Relaxed structures from a DFT study of these cases:
- an O vacancy with 2 N in place of 2 O beside it near the interface of amorphous SiO2 on amorphous InGaZnO4
- an O vacancy near the interface of amorphous SiO2 on amorphous InGaZnO4

They can include metastable forms and reference structures, such as a clean host or a free molecule. Learned potentials proposed many of the starting structures, and made any amorphous part.

A periodic cell (Ga20In20N2O147Si35Zn20, charge +5, net moment 1 μB), relaxed in r2SCAN:
244
Lattice="11 0 0 0 11 0 0 0 26.3236" pbc="T T T"
Si 9.376 10.131 0.021
O 7.68 10.054 0.166
O 4.694 10.317 0.198
O 9.921 0.556 0.434
Zn 8.964 2.112 0.366
Zn 0.528 5.836 0.355
O 1.594 7.515 0.497
O 6.809 1.955 0.618
O 2.077 2.548 0.637
Ga 6.292 0.184 0.714
O 4.705 3.764 0.668
O 2.03 10.42 0.763
O 9.652 6.033 0.939
In 5.481 5.838 0.958
O 10.078 9.057 1.042
O 6.749 7.488 1.121
Ga 0.889 8.869 1.743
Zn 2.987 3.937 1.816
In 8.763 7.613 1.813
O 9.143 3.299 1.888
In 1.772 1.08 2.065
O 1.082 4.827 2.063
Zn 4.44 9.558 2.475
O 5.953 10.917 2.489
O 4.221 5.518 2.646
Ga 10.672 3.758 2.71
O 2.576 8.581 2.793
Zn 7.751 2.603 2.892
O 0.59 10.436 3.034
O 10.836 7.683 3.115
O 3.377 0.024 3.321
O 3.153 2.624 3.277
O 0.514 2.249 3.386
O 6.007 2.976 3.414
O 8.123 8.737 3.468
Zn 0.727 6.065 3.572
Zn 3.562 7.109 3.588
O 6.916 5.698 3.658
Zn 7.418 10.487 3.711
Ga 5.408 4.644 3.806
In 4.899 1.322 3.942
O 8.424 1.138 4.02
O 5.002 8.393 4.142
Ga 2.076 9.955 4.063
O 10.2 4.749 4.301
Zn 6.735 7.559 4.337
In 10.464 0.753 4.474
O 2.259 6.233 4.796
In 9.761 8.309 4.821
Ga 2.267 2.343 4.878
O 6.225 0.112 5.236
In 8.287 5.167 5.197
O 1.522 0.689 5.308
O 4.7 4.859 5.515
O 1.921 9.105 5.637
O 8.193 7.168 5.701
O 9.883 10.14 5.713
O 3.975 2.06 5.78
Zn 5.184 9.51 5.774
O 7.215 3.555 5.987
O 1.623 3.699 5.973
Zn 10.691 3.85 6.035
In 7.764 1.473 6.142
O 9.954 2.058 6.133
Ga 2.95 4.973 6.177
Ga 1.715 7.422 6.177
O 10.923 7.166 6.255
Ga 5.467 3.673 6.798
O 3.887 10.33 7.057
In 1.671 10.637 7.091
O 5.802 8.223 7.154
O 9.303 4.963 7.261
O 2.765 6.463 7.339
Ga 4.281 1.098 7.382
O 5.912 1.914 7.492
Zn 9.558 10.114 7.611
Ga 9.872 6.727 7.689
O 3.727 4.048 7.782
Zn 4.995 6.582 7.873
O 7.61 10.615 7.902
Zn 10.329 1.886 8.091
O 6.194 4.946 8.106
Ga 7.24 8.76 8.104
O 0.051 0.107 8.35
O 8.411 2.202 8.272
O 9.035 8.27 8.268
O 2.668 1.348 8.397
Ga 7.881 4.009 8.376
O 1.813 8.935 8.461
Ga 2.383 3.157 8.633
O 0.552 3.36 8.755
Ga 6.821 1.066 9.05
In 4.055 9.459 9.017
O 0.154 6.34 9.098
O 4.974 0.362 9.426
In 2.106 7.068 9.424
N 4.182 7.387 9.494
Ga 10.702 4.65 9.743
O 6.58 2.966 9.833
Zn 0.87 9.906 9.835
Zn 5.187 4.279 9.883
O 8.841 4.771 9.879
O 6.831 8.5 9.937
O 3.32 3.319 10.367
O 7.623 0.468 10.669
In 3.347 1.138 10.672
O 2.703 10.148 10.698
Ga 5.491 7.467 10.806
O 10.33 10.109 10.896
O 6.144 5.754 11.047
In 8.326 9.508 10.962
Ga 7.955 5.61 11.317
In 7.739 2.42 11.422
O 9.787 2.368 11.359
O 0.516 4.806 11.42
Ga 10.598 0.781 11.646
O 1.779 7.621 11.597
O 1.337 1.484 11.691
O 8.929 7.117 11.775
Zn 2.18 3.873 11.862
O 4.924 8.619 12.137
N 3.489 5.772 12.297
In 0.015 6.836 12.261
O 8.165 4.254 12.584
In 2.917 9.189 12.586
O 6.018 2.478 12.672
Zn 10.254 3.778 12.68
O 3.758 0.886 12.825
O 7.704 9.473 12.967
O 10.033 0.075 13.368
O 3.803 6.083 13.353
Si 5.129 1.409 13.522
Ga 5.849 9.199 13.636
O 2.624 3.289 13.656
Zn 8.566 7.844 13.664
O 10.5 8.368 13.658
In 1.691 1.363 13.773
O 10.443 5.478 13.754
O 1.425 10.237 13.806
O 6.031 0.126 13.873
Zn 8.026 0.145 13.904
Si 10.851 9.863 14.128
O 10.929 2.569 14.152
In 6.953 3.655 14.246
O 8.264 1.996 14.379
O 6.663 7.697 14.432
O 4.101 9.237 14.517
O 4.839 2.456 14.814
Si 9.654 2.458 15.143
Si 3.395 3.242 15.087
O 6.298 5.182 15.29
Si 9.886 5.441 15.265
O 8.649 6.525 15.389
O 9.178 3.981 15.539
Si 6.976 6.597 15.588
O 3.404 4.726 15.694
O 10.386 9.979 15.676
O 2.525 2.048 15.892
Si 4.114 9.64 16.111
O 0.113 5.65 16.243
O 9.961 1.479 16.36
O 5.471 10.489 16.363
O 2.81 10.547 16.454
O 8.008 10.759 16.521
Si 9.62 10.93 16.744
O 6.587 7.149 17.033
O 4.219 8.364 17.068
Si 2.629 0.971 17.213
Si 6.611 0.073 17.34
Si 3.562 4.857 17.336
O 6.382 1.674 17.538
O 4.479 3.547 17.509
Si 0.557 5.461 17.787
O 2.041 4.796 17.868
Si 5.231 7.404 17.9
O 1.27 1.096 18.021
O 4.376 6.046 18.011
O 3.889 1.207 18.181
O 10.109 10.647 18.232
Si 5.088 2.302 18.311
O 0.572 6.966 18.355
O 10.49 4.496 18.509
O 6.591 10.4 18.79
Si 0.058 0.707 19.044
O 10.129 1.992 19.317
O 5.76 7.989 19.306
O 2.624 8.108 19.614
O 5.452 2.791 19.789
Si 10.314 3.522 19.8
Si 1.182 7.385 19.785
Si 5.91 9.494 19.949
O 4.385 9.905 20.315
O 0.64 0.038 20.364
O 3.169 3.956 20.438
O 0.206 8.423 20.54
O 1.404 6.024 20.612
O 0.667 3.535 20.668
O 9.027 4.014 20.656
Si 4.71 3.755 20.87
O 5.334 5.251 20.948
Si 3.377 8.78 20.896
Si 1.818 4.553 21.107
Si 0.717 9.749 21.339
O 6.735 9.653 21.307
O 4.114 7.592 21.718
O 2.253 9.504 21.802
Si 5.093 6.369 22.105
O 4.823 3.027 22.299
Si 8.766 3.941 22.252
O 6.54 6.978 22.422
O 7.449 3.077 22.587
O 10.812 9.986 22.626
O 2.008 4.677 22.7
O 6.038 0.808 22.793
O 8.965 8.075 22.789
Si 6.733 10.349 22.791
O 10.145 3.379 22.883
O 8.594 5.416 22.961
Si 6.074 2.38 23.095
O 8.304 10.633 23.092
Si 7.943 6.896 23.178
Si 9.454 9.535 23.332
O 4.452 5.586 23.399
Si 2.999 5.041 23.91
O 6.046 9.415 23.901
Si 10.595 3.441 24.433
O 0.769 2.359 24.68
O 5.831 2.678 24.675
O 3.052 3.679 24.803
O 2.413 6.302 24.773
O 7.688 6.941 24.798
O 9.733 9.485 24.916
O 10.919 4.928 25.041
O 2.995 0.907 25.115
O 2.887 9.074 25.055
O 9.141 3.183 25.172
Si 2.249 2.363 25.346
In 8.748 5.258 25.6
In 6.283 8.417 25.614
Si 2.817 7.571 25.704
Si 3.138 10.465 25.876
Si 5.998 3.211 26.18
O 4.363 7.305 26.225
O 6.907 4.571 26.302

A periodic cell (Ga20In20N2O147Si35Zn20, charge +6), relaxed in r2SCAN:
244
Lattice="11 0 0 0 11 0 0 0 26.3236" pbc="T T T"
O 6.919 4.536 0.038
Si 9.431 10.119 0.007
Zn 8.837 2.037 0.246
O 7.771 10.123 0.179
Zn 0.578 5.777 0.281
O 4.617 10.307 0.322
O 10.035 0.571 0.448
O 6.815 1.905 0.584
O 1.993 2.42 0.601
O 1.686 7.416 0.565
Ga 6.28 0.125 0.718
O 1.895 10.318 0.681
O 4.723 3.665 0.756
O 9.7 5.961 0.946
O 10.15 9.046 0.995
O 6.854 7.497 1.092
In 5.624 5.81 1.174
In 0.875 0.935 1.544
Zn 2.916 3.8 1.734
O 9.154 3.143 1.807
In 8.852 7.602 1.764
Ga 0.937 8.774 1.753
O 1.055 4.746 1.983
O 4.07 5.569 2.542
Zn 4.364 9.711 2.454
O 5.994 10.943 2.508
Ga 10.634 3.726 2.644
Zn 7.725 2.531 2.821
O 2.562 8.716 2.805
O 0.455 10.435 3.016
O 10.835 7.645 3.077
O 3.365 0.216 3.318
O 0.557 2.219 3.272
O 6.613 5.593 3.417
Zn 0.721 6.003 3.449
O 8.124 8.725 3.391
O 3.439 3.121 3.506
Zn 3.547 7.177 3.468
O 6.129 2.946 3.656
Ga 4.994 4.423 3.737
Zn 7.441 10.463 3.73
O 8.418 1.139 4.033
In 4.951 1.3 4.009
Ga 2.036 10.184 3.997
Zn 6.668 7.498 4.11
O 4.982 8.428 4.082
O 10.084 4.676 4.2
In 10.441 0.795 4.527
O 2.235 6.233 4.654
Ga 2.289 2.386 4.769
In 9.695 8.274 4.78
In 8.083 5.055 4.861
O 6.245 0.054 5.272
O 1.486 0.771 5.287
O 4.687 4.876 5.542
O 8.103 7.014 5.465
O 1.816 9.205 5.528
O 9.808 10.123 5.67
O 3.95 2.055 5.82
Zn 5.162 9.448 5.752
O 1.551 3.734 5.85
Ga 1.696 7.482 5.927
Zn 10.622 3.877 5.989
Ga 2.897 4.979 6.101
In 7.715 1.45 6.167
O 9.871 2.065 6.189
O 7.266 3.631 6.172
O 10.919 7.192 6.184
Ga 5.364 3.649 6.828
O 3.836 10.293 7.005
O 2.773 6.573 7.132
In 1.649 10.659 7.057
O 9.406 4.987 7.226
O 5.756 8.251 7.236
Ga 4.267 1.042 7.382
O 5.887 1.898 7.481
Ga 9.896 6.737 7.624
Zn 9.552 10.113 7.571
O 3.596 4.11 7.761
Zn 5.067 6.542 7.887
O 7.612 10.651 7.914
Ga 7.934 4.103 8.077
O 8.999 8.256 8.138
Ga 7.219 8.808 8.14
Zn 10.241 1.895 8.157
O 6.137 4.875 8.187
O 0.03 0.117 8.325
O 2.666 1.325 8.417
O 8.338 2.295 8.419
O 1.813 8.96 8.477
Ga 2.346 3.133 8.658
O 0.511 3.349 8.78
In 3.994 9.393 8.974
Ga 6.756 1.043 9.092
O 0.144 6.355 9.083
In 2.119 6.957 9.089
O 4.943 0.234 9.37
N 4.131 7.317 9.514
Ga 10.613 4.651 9.712
O 8.749 4.789 9.807
Zn 0.878 9.961 9.827
O 6.176 2.653 10.033
Zn 5.201 4.261 9.963
O 6.866 8.455 9.959
O 3.25 3.298 10.38
O 7.638 0.43 10.68
In 3.431 1.123 10.663
Ga 5.473 7.489 10.826
O 2.681 10.12 10.773
O 10.358 10.123 10.917
In 8.338 9.503 11.018
O 6.11 5.768 11.07
In 7.714 2.442 11.336
Ga 7.933 5.636 11.28
O 9.769 2.374 11.362
O 0.428 4.832 11.399
Ga 10.609 0.804 11.67
O 1.351 1.544 11.745
Zn 1.983 3.669 11.821
O 8.944 7.124 11.768
O 5.009 8.696 12.145
In 10.991 6.776 12.301
O 2.047 7.427 12.27
O 8.143 4.269 12.544
N 2.807 6.195 12.608
O 6.095 2.439 12.75
Zn 10.168 3.782 12.704
In 3.09 9.43 12.743
O 3.814 0.816 12.835
O 7.788 9.481 13.042
O 3.739 6.396 13.255
O 10.079 0.107 13.389
Si 5.173 1.381 13.563
O 2.654 3.298 13.624
O 10.558 8.39 13.593
Zn 8.623 7.828 13.708
Ga 5.948 9.179 13.684
O 10.409 5.464 13.793
O 6.08 0.107 13.933
Zn 8.067 0.197 13.926
In 1.658 1.411 13.858
O 1.456 10.292 13.877
Si 10.881 9.872 14.133
O 10.927 2.624 14.173
In 6.967 3.668 14.252
O 6.709 7.62 14.399
O 8.295 2.029 14.454
O 4.212 9.252 14.595
O 4.835 2.436 14.829
Si 3.422 3.279 15.057
Si 9.685 2.481 15.208
Si 9.92 5.447 15.33
O 6.391 5.151 15.4
O 8.704 6.555 15.456
O 9.231 3.994 15.644
Si 7.026 6.596 15.629
O 3.464 4.771 15.65
O 10.366 9.924 15.665
O 2.527 2.119 15.898
O 0.191 5.686 16.242
Si 4.184 9.692 16.182
O 10.057 1.441 16.356
O 5.543 10.517 16.445
O 2.88 10.624 16.442
O 8.064 10.771 16.613
Si 9.678 10.905 16.767
O 6.609 7.241 17.026
Si 2.683 1.039 17.216
O 4.227 8.43 17.156
Si 3.635 4.894 17.299
Si 6.677 0.105 17.427
O 4.555 3.586 17.463
O 6.457 1.71 17.587
O 2.121 4.819 17.848
Si 0.631 5.465 17.786
Si 5.269 7.451 17.93
O 1.33 1.149 18.028
O 4.443 6.075 17.994
O 3.943 1.273 18.181
O 10.227 10.617 18.232
Si 5.149 2.362 18.307
O 0.616 6.954 18.391
O 10.57 4.47 18.476
O 6.627 10.449 18.887
Si 0.133 0.713 19.041
O 10.169 1.973 19.307
O 5.807 8.011 19.344
O 2.656 8.07 19.677
O 5.485 2.871 19.784
Si 10.364 3.507 19.77
Si 1.196 7.381 19.829
Si 5.926 9.51 20.007
O 0.743 0.061 20.358
O 3.203 4.046 20.448
O 4.391 9.903 20.351
O 0.224 8.454 20.54
O 9.056 4.001 20.595
O 0.709 3.524 20.656
O 1.364 6.036 20.698
Si 4.739 3.811 20.875
Si 3.395 8.774 20.947
O 5.398 5.291 20.994
Si 1.829 4.561 21.133
Si 0.751 9.774 21.334
O 6.713 9.636 21.395
O 4.142 7.607 21.791
O 2.263 9.494 21.848
Si 8.778 3.942 22.185
Si 5.119 6.382 22.163
O 4.826 3.047 22.291
O 6.543 7.014 22.545
O 7.452 3.101 22.552
O 10.802 10.059 22.58
O 2.022 4.625 22.735
O 6.036 0.833 22.819
O 10.147 3.354 22.823
O 8.991 8.107 22.797
O 8.639 5.429 22.865
Si 6.724 10.374 22.853
Si 6.082 2.411 23.084
O 8.298 10.658 23.135
Si 8.009 6.89 23.172
Si 9.473 9.578 23.311
O 4.464 5.562 23.43
Si 3.029 4.975 23.936
O 6.044 9.504 24.028
Si 10.598 3.394 24.367
O 0.768 2.302 24.621
O 5.851 2.729 24.666
O 3.081 3.595 24.819
O 7.806 6.901 24.805
O 2.443 6.198 24.856
O 9.816 9.559 24.889
O 10.908 4.871 25.002
O 2.968 0.815 25.094
O 9.142 3.122 25.104
O 2.96 8.97 25.097
Si 2.246 2.284 25.303
In 8.766 5.186 25.619
In 6.297 8.278 25.571
Si 2.909 7.471 25.762
Si 3.107 10.392 25.891
Si 5.983 3.195 26.194
O 4.463 7.2 26.245

A periodic cell (Ga20In20N2O147Si35Zn20, charge +4, net moment 2 μB), relaxed in r2SCAN:
244
Lattice="11 0 0 0 11 0 0 0 26.3236" pbc="T T T"
Si 9.377 10.127 0.019
O 7.682 10.044 0.161
O 4.713 10.311 0.154
O 9.912 0.561 0.409
Zn 8.935 2.11 0.387
Zn 0.523 5.822 0.372
O 1.587 7.508 0.517
O 6.794 1.938 0.594
O 2.085 2.535 0.647
O 4.687 3.765 0.65
Ga 6.288 0.171 0.718
O 2.058 10.422 0.786
O 9.647 6.04 0.936
In 5.477 5.83 0.976
O 6.743 7.482 1.117
O 10.076 9.064 1.051
Zn 2.981 3.921 1.839
In 8.757 7.614 1.814
Ga 0.883 8.852 1.782
O 9.11 3.306 1.898
In 1.786 1.071 2.093
O 1.063 4.804 2.067
Zn 4.444 9.53 2.532
O 5.947 10.88 2.487
O 4.204 5.494 2.645
Ga 10.657 3.725 2.715
O 2.575 8.57 2.819
Zn 7.744 2.596 2.939
O 10.824 7.669 3.119
O 0.598 10.414 3.053
O 3.127 2.594 3.303
O 5.949 2.945 3.295
O 3.389 0.003 3.363
O 0.478 2.205 3.364
O 8.104 8.711 3.47
O 6.901 5.669 3.63
Zn 0.692 6.036 3.586
Zn 3.549 7.08 3.597
Zn 7.42 10.467 3.718
Ga 5.403 4.604 3.797
O 8.423 1.114 4.014
In 4.913 1.3 3.973
Ga 2.075 9.949 4.101
O 4.993 8.358 4.166
O 10.189 4.721 4.3
Zn 6.723 7.521 4.345
In 10.465 0.725 4.497
O 2.239 6.21 4.784
In 9.737 8.293 4.831
Ga 2.295 2.307 4.932
O 6.23 0.077 5.244
In 8.263 5.117 5.19
O 1.522 0.667 5.344
O 4.687 4.827 5.495
O 8.179 7.12 5.682
O 1.887 9.098 5.665
O 9.803 10.128 5.721
O 4.002 2.033 5.819
O 7.148 3.47 5.816
Zn 5.178 9.484 5.8
O 1.617 3.688 5.96
Zn 10.685 3.83 6.045
O 9.952 2.041 6.129
In 7.781 1.438 6.156
Ga 2.948 4.954 6.176
O 10.904 7.127 6.226
Ga 1.696 7.402 6.16
Ga 5.475 3.634 6.769
O 3.9 10.313 7.085
O 9.254 4.909 7.232
O 5.805 8.186 7.159
In 1.688 10.622 7.162
O 2.774 6.46 7.305
Ga 4.319 1.068 7.456
O 5.949 1.903 7.502
Ga 9.847 6.666 7.659
Zn 9.594 10.071 7.658
O 3.729 4.043 7.776
Zn 5.025 6.538 7.899
O 7.627 10.588 7.934
Zn 10.352 1.853 8.091
O 6.226 4.902 8.057
Ga 7.238 8.736 8.111
O 9.021 8.214 8.244
O 8.428 2.184 8.264
O 0.058 0.089 8.359
O 2.696 1.36 8.442
Ga 7.882 3.978 8.456
O 1.856 8.929 8.473
Ga 2.408 3.17 8.684
O 0.57 3.335 8.754
O 0.167 6.257 8.989
Ga 6.85 1.048 9.066
In 4.075 9.418 9.057
O 4.995 0.368 9.4
In 2.097 7.013 9.355
N 4.179 7.317 9.512
O 6.636 2.989 9.837
Ga 10.743 4.623 9.761
Zn 5.196 4.257 9.915
O 8.88 4.779 9.89
O 6.788 8.485 9.936
Zn 0.939 9.66 10.038
O 3.355 3.364 10.402
O 7.619 0.476 10.705
In 3.323 1.122 10.679
O 2.833 10.098 10.747
Ga 5.473 7.407 10.842
O 10.252 10.111 10.787
O 6.176 5.714 11.029
In 8.291 9.479 10.958
O 1.413 7.949 11.229
O 9.824 2.383 11.325
Ga 7.983 5.608 11.331
In 7.776 2.431 11.444
O 0.59 4.848 11.411
Ga 10.575 0.748 11.548
O 1.326 1.331 11.609
O 8.919 7.131 11.779
Zn 2.46 4.248 11.935
O 4.941 8.568 12.16
In 0.037 6.851 12.254
O 8.21 4.257 12.593
N 3.253 5.996 12.568
In 2.891 9.006 12.603
O 6.043 2.518 12.664
Zn 10.361 3.773 12.65
O 3.773 0.96 12.806
O 7.697 9.471 12.967
O 10.043 0.06 13.306
O 2.686 6.806 13.328
Si 5.146 1.446 13.505
O 2.606 3.295 13.634
Ga 5.851 9.209 13.639
In 1.712 1.357 13.662
O 10.465 5.482 13.734
Zn 8.577 7.854 13.665
O 10.507 8.365 13.663
O 6.045 0.156 13.838
Zn 8.041 0.166 13.83
O 1.445 10.215 13.784
O 10.95 2.549 14.124
Si 10.866 9.87 14.097
In 6.97 3.684 14.238
O 8.279 2.001 14.36
O 6.687 7.712 14.458
O 4.135 9.288 14.527
O 4.849 2.488 14.798
Si 9.675 2.46 15.113
Si 3.394 3.263 15.051
Si 9.912 5.444 15.244
O 6.345 5.186 15.335
O 8.683 6.532 15.398
O 9.207 3.984 15.515
Si 7.011 6.611 15.606
O 10.387 10.01 15.643
O 3.438 4.747 15.66
O 2.541 2.092 15.893
Si 4.145 9.699 16.108
O 0.138 5.638 16.229
O 9.975 1.502 16.351
O 5.489 10.571 16.354
O 2.83 10.587 16.462
O 8.028 10.775 16.554
Si 9.64 10.95 16.727
O 6.624 7.169 17.053
O 4.273 8.441 17.087
Si 2.65 1.022 17.197
Si 6.631 0.112 17.349
Si 3.594 4.889 17.297
O 4.542 3.61 17.514
O 6.425 1.714 17.559
O 2.076 4.8 17.846
Si 0.589 5.456 17.767
Si 5.258 7.44 17.895
O 1.302 1.14 18.031
O 4.37 6.103 17.975
O 3.912 1.264 18.168
O 10.158 10.657 18.206
Si 5.118 2.347 18.303
O 0.596 6.963 18.338
O 10.525 4.497 18.509
O 6.575 10.425 18.794
Si 0.086 0.721 19.03
O 10.142 1.994 19.318
O 5.772 8.002 19.321
O 2.634 8.11 19.617
O 5.467 2.809 19.796
Si 10.33 3.525 19.796
Si 1.192 7.385 19.771
Si 5.911 9.511 19.953
O 4.387 9.912 20.335
O 0.653 0.042 20.356
O 3.169 3.96 20.443
O 0.209 8.425 20.519
O 1.404 6.027 20.606
O 0.672 3.535 20.682
O 9.041 4.017 20.652
Si 4.711 3.761 20.871
Si 3.378 8.782 20.903
O 5.327 5.26 20.956
Si 1.82 4.56 21.109
Si 0.715 9.749 21.325
O 6.745 9.671 21.307
O 4.107 7.595 21.733
O 2.245 9.5 21.804
Si 5.087 6.373 22.116
Si 8.77 3.941 22.247
O 4.823 3.028 22.297
O 6.537 6.98 22.426
O 7.45 3.075 22.571
O 10.801 9.984 22.608
O 2.007 4.695 22.701
O 6.04 0.81 22.809
O 8.96 8.073 22.792
Si 6.734 10.35 22.798
O 10.14 3.375 22.892
O 8.591 5.416 22.951
Si 6.075 2.386 23.092
O 8.304 10.631 23.11
Si 7.939 6.893 23.183
Si 9.455 9.531 23.336
O 4.449 5.588 23.411
Si 2.994 5.042 23.92
O 6.048 9.4 23.892
Si 10.584 3.435 24.446
O 0.76 2.354 24.693
O 5.831 2.704 24.665
O 3.039 3.671 24.798
O 2.407 6.298 24.788
O 7.681 6.934 24.8
O 9.746 9.475 24.917
O 10.911 4.923 25.049
O 2.986 0.901 25.112
O 2.872 9.068 25.068
O 9.132 3.178 25.183
Si 2.243 2.357 25.356
In 8.738 5.251 25.613
In 6.265 8.418 25.62
Si 2.808 7.567 25.723
Si 3.143 10.463 25.881
Si 5.988 3.208 26.181
O 4.355 7.3 26.238
O 6.903 4.563 26.32

A periodic cell (Ga20In20N2O147Si35Zn20, charge +3, net moment 1 μB), relaxed in r2SCAN:
244
Lattice="11 0 0 0 11 0 0 0 26.3236" pbc="T T T"
O 7.633 10.004 0.141
Si 9.33 10.116 0.059
O 4.694 10.295 0.174
O 9.805 0.562 0.467
O 6.755 1.915 0.536
Zn 0.467 5.806 0.48
O 1.539 7.493 0.49
Zn 8.864 2.143 0.559
O 4.652 3.75 0.647
Ga 6.279 0.164 0.729
O 2.128 2.527 0.722
O 2.011 10.425 0.799
In 5.411 5.817 0.93
O 9.576 6.029 0.984
O 6.672 7.476 1.13
O 10.008 9.048 1.106
Ga 0.877 8.8 1.805
Zn 2.999 3.905 1.944
In 8.664 7.589 1.875
O 9.066 3.297 2.098
O 1.073 4.783 2.131
In 1.833 1.045 2.16
O 6.021 10.846 2.5
Zn 4.548 9.467 2.555
O 4.28 5.462 2.676
Ga 10.692 3.682 2.795
O 2.654 8.521 2.759
O 10.897 7.59 3.073
O 0.658 10.31 3.142
O 5.982 2.903 3.221
O 0.462 2.111 3.342
Zn 7.826 2.526 3.28
O 3.449 10.998 3.3
O 3.142 2.603 3.442
Zn 3.636 7.071 3.644
O 8.117 8.589 3.628
Zn 0.775 6.006 3.728
Ga 5.519 4.574 3.788
Zn 7.389 10.341 3.809
O 6.973 5.705 3.859
In 4.981 1.262 4.002
Ga 2.205 9.867 4.068
O 8.495 0.933 4.153
O 5.073 8.326 4.171
O 10.34 4.643 4.415
In 10.58 0.669 4.59
O 2.342 6.242 4.84
Zn 6.772 7.486 4.765
In 9.892 8.262 4.786
Ga 2.469 2.253 5.122
In 8.394 5.021 5.276
O 6.181 10.968 5.275
O 1.638 0.627 5.419
O 4.741 4.659 5.467
O 7.264 3.3 5.656
O 2.546 9.094 5.653
O 10.099 10.015 5.789
O 4.139 1.892 5.924
O 8.522 7.018 5.858
Zn 4.985 9.415 5.854
Ga 3.064 5.04 6.128
O 0.118 7.109 6.121
In 7.882 1.298 6.242
O 10.069 1.984 6.203
O 1.826 3.635 6.226
Zn 10.843 3.773 6.182
Ga 1.851 7.577 6.389
Ga 5.639 3.602 6.751
O 6.091 8.017 6.852
In 1.97 10.584 7.222
O 9.419 4.838 7.259
O 2.995 6.443 7.32
O 6.119 1.887 7.522
Ga 9.903 6.707 7.482
O 4.142 10.193 7.482
Ga 4.508 1.008 7.62
Zn 9.867 9.998 7.714
O 6.489 4.968 7.818
O 7.841 10.693 7.803
Ga 7.383 8.823 7.879
O 4.02 4.022 7.952
Zn 5.21 6.6 8.005
O 1.508 8.706 8.104
Zn 10.456 1.819 8.167
O 9.119 8.234 8.254
O 0.286 0.101 8.411
O 2.797 1.394 8.404
O 8.563 2.232 8.373
Ga 2.46 3.218 8.546
Ga 7.995 4.028 8.49
O 0.626 3.343 8.777
O 0.252 6.251 8.85
Ga 7.018 1.15 9.119
In 2.146 7.087 9.301
O 5.138 0.573 9.572
N 4.22 7.326 9.558
O 6.719 8.811 9.619
In 4.664 9.457 9.576
Ga 10.783 4.701 9.703
O 6.69 3.101 9.801
Zn 5.087 4.143 9.775
O 8.915 4.868 9.916
Zn 0.903 9.684 9.867
O 3.259 3.355 10.398
In 3.208 1.183 10.623
O 2.839 10.116 10.588
O 10.176 10.12 10.659
O 7.733 0.547 10.773
In 8.254 9.409 10.848
O 6.081 5.629 11.014
O 1.289 8.084 11.068
O 9.8 2.451 11.338
Ga 7.902 5.681 11.285
Ga 4.795 6.913 11.303
Ga 10.443 0.752 11.434
O 0.562 4.923 11.394
O 1.226 1.242 11.537
In 7.753 2.551 11.461
O 8.861 7.204 11.696
Zn 2.486 4.382 11.904
O 4.863 8.683 11.998
In 0.075 6.898 12.225
N 3.302 6.133 12.296
In 2.77 9.106 12.533
O 5.957 2.57 12.615
Zn 10.35 3.849 12.616
O 8.142 4.357 12.597
O 3.676 0.982 12.76
O 7.606 9.473 12.861
O 2.522 6.942 13.025
O 9.96 0.08 13.218
Si 5.057 1.483 13.437
Ga 5.778 9.246 13.533
Zn 7.96 0.233 13.568
In 1.599 1.409 13.568
O 2.509 3.334 13.584
Zn 8.511 7.876 13.574
O 10.445 8.4 13.612
O 5.971 0.193 13.739
O 10.409 5.544 13.715
O 1.362 10.267 13.755
Si 10.78 9.913 14.039
O 10.869 2.586 14.104
In 6.883 3.722 14.203
O 8.191 2.022 14.288
O 6.57 7.681 14.305
O 4.087 9.32 14.467
O 4.752 2.507 14.745
Si 3.301 3.294 14.996
Si 9.575 2.486 15.062
Si 9.813 5.477 15.204
O 6.257 5.208 15.327
O 8.584 6.575 15.331
O 9.098 4.014 15.455
Si 6.909 6.652 15.516
O 3.376 4.779 15.605
O 10.3 10.065 15.581
O 2.45 2.168 15.881
Si 4.083 9.755 16.04
O 0 5.644 16.246
O 9.859 1.545 16.322
O 5.435 10.608 16.3
O 2.776 10.66 16.379
O 7.96 10.773 16.586
Si 9.562 10.983 16.689
O 6.518 7.278 16.938
Si 2.587 1.076 17.149
O 4.163 8.519 17.056
Si 3.532 4.929 17.238
Si 6.556 0.148 17.32
O 6.364 1.758 17.498
O 4.495 3.669 17.489
O 2.015 4.823 17.794
Si 0.512 5.447 17.761
Si 5.17 7.51 17.822
O 4.298 6.162 17.895
O 1.254 1.159 18.016
O 3.855 1.311 18.116
O 10.125 10.666 18.151
Si 5.064 2.389 18.252
O 0.524 6.947 18.352
O 10.496 4.467 18.542
O 6.444 10.501 18.785
Si 0.047 0.704 19.006
O 10.1 1.967 19.339
O 5.707 8.046 19.252
O 2.576 8.067 19.638
O 5.431 2.826 19.749
Si 10.306 3.492 19.828
Si 1.129 7.35 19.786
Si 5.829 9.539 19.929
O 4.304 9.903 20.344
O 0.615 10.991 20.317
O 3.137 3.956 20.419
O 0.148 8.387 20.54
O 1.332 5.983 20.609
O 0.652 3.479 20.709
O 9.043 3.994 20.715
Si 4.682 3.76 20.842
O 5.29 5.261 20.938
Si 3.321 8.755 20.916
Si 1.789 4.527 21.112
Si 0.656 9.724 21.322
O 6.681 9.68 21.279
O 4.084 7.584 21.737
O 2.181 9.463 21.816
Si 5.064 6.358 22.116
O 4.807 3.012 22.257
Si 8.761 3.917 22.309
O 6.524 6.952 22.414
O 7.433 3.053 22.602
O 10.741 9.99 22.596
O 1.998 4.663 22.697
O 6.001 0.798 22.819
O 8.94 8.054 22.834
Si 6.679 10.329 22.788
O 10.113 3.352 22.99
O 8.568 5.398 23.005
Si 6.038 2.377 23.092
O 8.247 10.597 23.117
Si 7.907 6.88 23.21
O 4.431 5.564 23.405
Si 9.418 9.525 23.366
Si 2.965 5.043 23.921
O 5.989 9.362 23.863
Si 10.56 3.42 24.55
O 5.757 2.728 24.645
O 2.37 6.333 24.721
O 0.745 2.351 24.796
O 2.998 3.695 24.833
O 7.625 6.931 24.82
O 9.741 9.503 24.942
O 10.892 4.923 25.116
O 2.835 9.086 25.079
O 2.985 0.915 25.155
O 9.125 3.166 25.309
Si 2.243 2.368 25.427
In 8.704 5.256 25.639
In 6.208 8.428 25.627
Si 2.757 7.571 25.698
Si 3.116 10.466 25.916
Si 5.95 3.194 26.173
O 4.306 7.285 26.2
O 6.861 4.555 26.305
